Simulation summary

compound & symmetry & case & method & remark & result \\
\hline
HfTi2Ni2Si3 & Pm & neutral Ni vacancy (3-fold site), 32-atom cell & HISS & - & D(E) averaged from about 0.4 eV below to about 0.4 eV above EF 0.495 states/eV per atom \\
CaTi4O8 & R-3m & N-for-O substitution (site 2 of 2), 3.12% N doping & r²SCAN & - & D(E) averaged from about 0.4 eV below to about 0.4 eV above EF 0.488 states/eV per atom \\
Ni3Ga2Al & P-3m1 & Zn-for-Ga substitution, 1 in every 12 substituted & HSE06 & - & D(E) averaged from about 0.4 eV below to about 0.4 eV above EF 0.316 states/eV per atom \\
Nb3S4 & P63/m & - & WC & - & D(E) averaged from about 0.4 eV below to about 0.4 eV above EF 0.448 states/eV per atom \\
A15 Nb3Ir & - & Ge-for-Nb substitution, 1 in every 24 substituted & TM & - & D(E) averaged from about 0.4 eV below to about 0.4 eV above EF 0.727 states/eV per atom \\
YRuAl11 & P-1 & neutral missing Al atom (next to 9 Al, 1 Ru and 2 Y), 26-atom host supercell & HSEsol+SOC & - & D(E) averaged from about 0.4 eV below to about 0.4 eV above EF 0.330 states/eV per atom \\
YSc3Zn8 & P3m1 & - & LDA & - & D(E) averaged from about 0.4 eV below to about 0.4 eV above EF 0.860 states/eV per atom \\
Ge2Si3C3 & Amm2 & neutral Si vacancy (3-fold site), 32-atom cell & r²SCAN & - & D(E) averaged from about 0.4 eV below to about 0.4 eV above EF 0.101 states/eV per atom \\
VPd3 & Pm-3m & In-for-vanadium substitution, 1 in every 8 substituted & HISS & doubtful: the cells may be in different spin or electronic states, so their differences needn't come from the stated change & D(E) averaged from about 0.4 eV below to about 0.4 eV above EF 0.554 states/eV per atom; spin polarization near the Fermi level 11.37 %; total spin magnetic moment of the cell 17.27 μB \\
Ta5Mo4Fe & P4/mmm & neutral Ta-on-Fe antisite defect, 40-atom host supercell & r²SCAN & - & D(E) averaged from about 0.4 eV below to about 0.4 eV above EF 0.698 states/eV per atom; spin polarization near the Fermi level 3.42 %; largest local spin magnetic moment μ_spin 1.800 μB \\
Pt2CuAgBi4 & P2/m & - & SOGGA & - & D(E) averaged from about 0.4 eV below to about 0.4 eV above EF 0.395 states/eV per atom; ΔE_mix vs. P-3m1 PtAgBi2 and P-3m1 PtCuBi2 13.75 meV per atom \\
RhIn5 & Pmma & neutral N interstitial, 24-atom host supercell & r2SCAN+SOC & - & D(E) averaged from about 0.4 eV below to about 0.4 eV above EF 0.348 states/eV per atom \\
Ba2Pt5Au5 & Pmmm & - & r2SCAN+SOC & - & D(E) averaged from about 0.4 eV below to about 0.4 eV above EF 0.453 states/eV per atom \\
CaY2Au3 & P4/mmm & Ni-for-Au substitution (14-fold site), 1 in every 12 substituted & r²SCAN & - & D(E) averaged from about 0.4 eV below to about 0.4 eV above EF 0.571 states/eV per atom \\
Ge2BiGaTe5 & R3m & neutral Bi interstitial, 36-atom cell & vdW-DF-cx & - & D(E) averaged from about 0.4 eV below to about 0.4 eV above EF 0.330 states/eV per atom \\
ScPt5As & P4/mmm & - & PBEsol & doubtful: the average over energy may be far from the value at the Fermi level itself, and can even change the other way & D(E) averaged from about 0.4 eV below to about 0.4 eV above EF 0.252 states/eV per atom \\
Sc5GeTe5 & C2/m & - & HISS & - & D(E) averaged from about 0.4 eV below to about 0.4 eV above EF 0.237 states/eV per atom \\
Sr3Cu2Fe2As4 & P-3m1 & neutral missing Cu atom, 33-atom host supercell & HSE06 & doubtful: the cells may be in different spin or electronic states, so their differences needn't come from the stated change & D(E) averaged from about 0.4 eV below to about 0.4 eV above EF 0.184 states/eV per atom; spin polarization near the Fermi level 7.84 %; total spin magnetic moment of the cell 22.96 μB \\
Sr4In2N & I41/amd & P-for-N substitution, 1 in every 4 substituted & HSEsol & - & D(E) averaged from about 0.4 eV below to about 0.4 eV above EF 0.387 states/eV per atom \\
Ba5Ga5Sn & P-6m2 & neutral Ba self-interstitial, 33-atom host supercell & OFR2 & - & D(E) averaged from about 0.4 eV below to about 0.4 eV above EF 0.357 states/eV per atom \\
Hf3Zr3CN5 & P3m1 & neutral missing N atom (site 5 of 5), 36-atom host supercell & LDA & - & D(E) averaged from about 0.4 eV below to about 0.4 eV above EF 0.269 states/eV per atom \\
ZrTi5C6 & P4/mmm & neutral Ti vacancy (site 2 of 3), 48-atom cell & r²SCAN & - & D(E) averaged from about 0.4 eV below to about 0.4 eV above EF 0.193 states/eV per atom \\
Ta4Cr3C7 & R3 & - & HSE06 & - & D(E) averaged from about 0.4 eV below to about 0.4 eV above EF 0.112 states/eV per atom; spin polarization near the Fermi level -54.45 %; isotropic shear modulus μ (Hill approximation) 214.2 GPa; Young's modulus (Voigt–Reuss–Hill average) 516.9 GPa; C11 567.6 GPa; C12 144.0 GPa \\
Ta3WMo8 & P1 & vanadium-for-Mo substitution (site 1 of 8), 1 in every 16 substituted & GAM & - & D(E) averaged from about 0.4 eV below to about 0.4 eV above EF 0.512 states/eV per atom \\